Within binary-encounter-Bethe (BEB) theory on Hartree-Fock orbitals with an ωB97M-V threshold, gaseous InMe(SH) (name: methyl(sulfanyl)indium) (remark: this method missed its lab check) is found to have a peak value of the total electron ionisation cross-section Q_ion of 11.5 Å².

Within binary-encounter-Bethe (BEB) theory on G0W0 levels//ωB97X-D3(BJ), gaseous RhOI2 (name: diiodooxorhodium) (remark: not checked against measurements) is found to have a peak value of the total electron ionisation cross-section Q_ion of 17.2 Å² and an energy of the electron-impact ionisation cross-section maximum of 66 eV.

Within binary-encounter-Bethe (BEB) theory on G0W0 levels//ωB97X-D3(BJ), gaseous W(O)Et4 (name: tetraethyloxotungsten) (remark: not checked against measurements) is found to have a peak value of the total electron ionisation cross-section Q_ion of 32.6 Å² and an energy of the electron-impact ionisation cross-section maximum of 72 eV.

Within binary-encounter-Bethe (BEB) theory on Hartree-Fock orbitals with an ωB97M-V threshold, gaseous GaMe(NMe2) (name: (dimethylamido)(methyl)gallium) (remark: this method missed its lab check) is found to have a peak value of the total electron ionisation cross-section Q_ion of 14.0 Å².

Within binary-encounter-Bethe (BEB) theory on G0W0 levels//ωB97X-D3(BJ), gaseous Zn(OtBu) (name: (tert-butoxo)zinc) (remark: this method missed its lab check) is found to have a peak value of the total electron ionisation cross-section Q_ion of 16.7 Å².

gaseous PbOF (name: fluorooxolead) was studied in binary-encounter-Bethe (BEB) theory on Hartree-Fock orbitals with an ωB97M-V threshold (remark: this method missed its lab check; too low, as an outer core shell is left out), where its peak value of the total electron ionisation cross-section Q_ion equals 5.64 Å².

gaseous HfCl2(NH2) (name: amidodichlorohafnium) was studied in binary-encounter-Bethe (BEB) theory on G0W0 levels//ωB97X-D3(BJ) (remark: not checked against measurements), where its peak value of the total electron ionisation cross-section Q_ion equals 14.5 Å² and its energy of the electron-impact ionisation cross-section maximum equals 68 eV.

gaseous Rh(hfac)(cod) (name: (1,5-cyclooctadiene)(hexafluoroacetylacetonato)rhodium) was studied in binary-encounter-Bethe (BEB) theory on G0W0 levels//ωB97X-D3(BJ) (remark: not checked against measurements), where its peak value of the total electron ionisation cross-section Q_ion equals 45.9 Å² and its energy of the electron-impact ionisation cross-section maximum equals 86 eV.

gaseous SiCl3(StBu) (name: (tert-butanethiolato)trichlorosilane) was studied in binary-encounter-Bethe (BEB) theory on Hartree-Fock orbitals with an ωB97M-V threshold (remark: this method missed its lab check), where its peak value of the total electron ionisation cross-section Q_ion equals 24.8 Å².

gaseous PbH2 (name: lead dihydride) was studied in binary-encounter-Bethe (BEB) theory on Hartree-Fock orbitals with an ωB97M-V threshold (remark: this method missed its lab check; too low, as an outer core shell is left out), where its peak value of the total electron ionisation cross-section Q_ion equals 5.87 Å².

Within binary-encounter-Bethe (BEB) theory on Hartree-Fock orbitals with an ωB97M-V threshold, gaseous InH3(C2H4) (name: (ethylene)trihydridoindium) (remark: this method missed its lab check) is found to have a peak value of the total electron ionisation cross-section Q_ion of 10.5 Å².

Within binary-encounter-Bethe (BEB) theory on Hartree-Fock orbitals with an ωB97M-V threshold, gaseous Si(SiMe3)F3 (name: trifluoro(trimethylsilyl)silane) (remark: this method missed its lab check) is found to have a peak value of the total electron ionisation cross-section Q_ion of 15.9 Å².

gaseous SnMe3(acac) (name: (acetylacetonato)trimethyltin) was studied in binary-encounter-Bethe (BEB) theory on G0W0 levels//ωB97X-D3(BJ) (remark: this method missed its lab check), where its peak value of the total electron ionisation cross-section Q_ion equals 30.1 Å².

Within binary-encounter-Bethe (BEB) theory on G0W0 levels//ωB97X-D3(BJ), gaseous Ni(CO)2(NH3) (name: amminedicarbonylnickel) (remark: not checked against measurements) is found to have a peak value of the total electron ionisation cross-section Q_ion of 14.6 Å² and an energy of the electron-impact ionisation cross-section maximum of 98 eV.

Within binary-encounter-Bethe (BEB) theory on Hartree-Fock orbitals with an ωB97M-V threshold, gaseous Zr(SiMe3)(OMe)3 (name: trimethoxo(trimethylsilyl)zirconium) (remark: not checked against measurements) is found to have a peak value of the total electron ionisation cross-section Q_ion of 29.5 Å² and an energy of the electron-impact ionisation cross-section maximum of 76 eV.

Within binary-encounter-Bethe (BEB) theory on Hartree-Fock orbitals with an ωB97M-V threshold, gaseous SiI(NMe2) (name: (dimethylamido)iodosilicon) (remark: this method missed its lab check) is found to have a peak value of the total electron ionisation cross-section Q_ion of 16.1 Å².

Within binary-encounter-Bethe (BEB) theory on G0W0 levels//ωB97X-D3(BJ), gaseous Te(NH2)(NHtBu) (name: amido(tert-butylamido)tellurium) (remark: this method missed its lab check) is found to have a peak value of the total electron ionisation cross-section Q_ion of 22.7 Å².

Within binary-encounter-Bethe (BEB) theory on Hartree-Fock orbitals with an ωB97M-V threshold, gaseous SO3 (name: sulfur trioxide) (remark: this method missed its lab check) is found to have a peak value of the total electron ionisation cross-section Q_ion of 5.69 Å².

gaseous InF(NH2) (name: amidofluoroindium) was studied in binary-encounter-Bethe (BEB) theory on G0W0 levels//ωB97X-D3(BJ) (remark: this method missed its lab check), where its peak value of the total electron ionisation cross-section Q_ion equals 8.39 Å².

gaseous AlMe2Cl (name: chlorodimethylaluminium (DMAC)) was studied in binary-encounter-Bethe (BEB) theory on G0W0 levels//ωB97X-D3(BJ) (remark: this method missed its lab check), where its peak value of the total electron ionisation cross-section Q_ion equals 13.0 Å².

gaseous MoH6 (name: molybdenum hexahydride) was studied in binary-encounter-Bethe (BEB) theory on G0W0 levels//ωB97X-D3(BJ) (remark: not checked against measurements), where its peak value of the total electron ionisation cross-section Q_ion equals 8.89 Å² and its energy of the electron-impact ionisation cross-section maximum equals 64 eV.

gaseous Mo(CO)4(CNMe) (name: tetracarbonyl(methyl isocyanide)molybdenum) was studied in binary-encounter-Bethe (BEB) theory on G0W0 levels//ωB97X-D3(BJ) (remark: not checked against measurements), where its peak value of the total electron ionisation cross-section Q_ion equals 26.0 Å² and its energy of the electron-impact ionisation cross-section maximum equals 80 eV.

Within binary-encounter-Bethe (BEB) theory on G0W0 levels//ωB97X-D3(BJ), gaseous SnMe2(CF3) (name: dimethyl(trifluoromethyl)tin) (remark: this method missed its lab check) is found to have a peak value of the total electron ionisation cross-section Q_ion of 15.1 Å².

Within binary-encounter-Bethe (BEB) theory on Hartree-Fock orbitals with an ωB97M-V threshold, gaseous SiCl2I (name: dichloroiodosilyl radical) (remark: this method missed its lab check) is found to have a peak value of the total electron ionisation cross-section Q_ion of 13.9 Å².